Q: What does hybrid DFT (HSE06) give for Co4Rh (space group #187) (remark: doubtful: it includes the strain energy of another functional's geometry)?
A: The heat of formation is -0.1 eV/atom.

Task: estimate the PET-MAD-S 1.6 (machine-learned potential) result for AgCuHgSiS4 (space group I-4).
Answer: G_VRH 21.23 GPa, VRH-averaged elastic modulus E 57.57 GPa, elastic constant C11 87.02 GPa, elastic constant C12 60.68 GPa, elastic constant C13 57.00 GPa and elastic constant C33 78.47 GPa

Q: What does DFT (PBEsol) give for the Mo4C3(11-20) surface (space group #160) (4.5 Å slab)?
A: The surface formation energy is 3.0 J m-2.

Q: What does DFT (r2SCAN) give for titanium-site potassium in columbite titanium(IV) oxide (site fraction 1/8) (remark: doubtful: the cell isn't fully relaxed)?
A: The total spin magnetic moment of the cell is 3 Bohr magnetons and the largest on-site spin moment is 0.810 Bohr magnetons.

Q: What does DFT (r2SCAN) give for the ordered Mg0.2Zn0.8O(010) surface (space group #71) (8.5 Å slab)?
A: The valence band maximum below the vacuum level is 5.1 eV.

Q: What does DFT (r2SCAN) give for tantalum-site yttrium in TaLaBa2O6 (space group #148) (site fraction 1/4)?
A: The total spin magnetic moment of the cell is 2 Bohr magnetons and the largest on-site spin moment is 0.257 Bohr magnetons.

Q: What does hybrid DFT (HSE06) give for ordered In0.2Ga0.8As (space group #119)?
A: The computed widest gap in the density of states around EF is 1.014 eV and the computed HOMO-LUMO gap is 1.014 eV.
In the lab, In0.2Ga0.8As (alloy, F-43m) shows a band gap of 1.13 eV (film, 300 K, direct, epitaxial single crystal on (100) GaAs, n = 1e17 to 1e18 cm-3, electroreflectance).

Q: What does DFT (r2SCAN) give for iridium-site ruthenium (5-fold site) in Ir5Ge7 (space group #107) (site fraction 1/15)?
A: The substitution energy is 0.4 eV.

Task: estimate the hybrid DFT (HSE06) result for the SnScSr(100) surface (space group #129) (11.9 Å slab) (remark: doubtful: it includes the strain energy of another functional's geometry).
Answer: surface formation energy 0.9 J m-2

Task: estimate the DFT (PBEsol) result for Mn substituting for Ru in Ba3SrRu2O9 (space group P-3m1) (1 in 6) (remark: doubtful).
Answer: density of states N(E) averaged over approximately EF ± 0.4 eV 0.332 states/eV per atom, spin polarization near the Fermi level 33.92 %, total spin magnetic moment of the cell 5.07 Bohr magnetons and largest on-site spin moment 2.279 Bohr magnetons

Q: What does SevenNet-l3i5 (machine-learned potential) give for NbMoAl2 (space group P4mm)?
A: The atomic volume is 16 Å^3/atom.

Q: What does hybrid DFT (HSE06) give for the Ni4Si(110) surface (space group #87) (11.5 Å slab)?
A: The density of states N(E) averaged over approximately EF ± 0.2 eV is 0.556 states/eV per atom.

Task: estimate the DFT (r2SCAN) result for S substituting for As (site 1 of 3) in Ga3Al5As3Sb5 (space group Cm) (1 in 9) (remark: doubtful: the k-mesh, or the interpolation on it, may be too coarse).
Answer: doped-site bond distance d_avg, averaged over the 4 nearest neighbours 2.554 Å and volume change per atom 0.186 %

Q: What does DFT (r2SCAN) give for carbon-site chlorine (4-fold site) in Al8C3N4 (space group #166) (site fraction 1/12)?
A: The density of states N(E) averaged over approximately EF ± 0.4 eV is 0.090 states/eV per atom.

Q: What does HSE12 give for RuMgAs (space group #189)?
A: The density of states N(E) averaged over approximately EF ± 0.2 eV is 0.206 states/eV per atom.

Q: What does hybrid DFT (HSE06) give for calcium-site tantalum (11-fold site) in CuCa2Ge2 (space group #12) (site fraction 1/12)?
A: The substitution energy is 2.3 eV.

Q: What does hybrid DFT (HSE06) give for the CoBaSi2(100) surface (space group #59) (5.8 Å slab)?
A: The work function Φ is 3.1 eV.

Q: What does r²SCAN-L give for a neutral zirconium vacancy (site 1 of 2) in ordered Hf0.5Zr0.5C (space group #164) (36 atoms per supercell)?
A: The density of states N(E) averaged over approximately EF ± 0.4 eV is 0.298 states/eV per atom.

Q: What does hybrid DFT (HSE06) give for Cd substituting for Zn (12-fold site) in BaZn6Si2 (space group P4/mmm) (1 in 24)?
A: The density of states N(E) averaged over approximately EF ± 0.4 eV is 0.231 states/eV per atom.

Q: What does DFT (r2SCAN) give for rhodium-site tantalum in RhTi2 (space group #139) (site fraction 1/9)?
A: The substitution energy is 2.8 eV.

Q: What does DFT (LDA) give for the (100) surface of Ag2CuSnSe4 (space group I-42m) (5.7 Å film)?
A: The computed E_gap is 0.0 eV.

Task: estimate the BLYP result for the CuKTe(11-20) surface (space group #194) (11.0 Å slab).
Answer: electron affinity χ 2.5 eV

Task: estimate the PET-OMAD-S (machine-learned potential) result for the PtIrZr2Si2(100) surface (space group #31) (3.9 Å slab).
Answer: surface formation energy 2.4 J m-2

Q: What does HISS give for the VRb2Cl4Br2(100) surface (space group #139) (10.6 Å slab)?
A: The computed E_gap is 2.6 eV.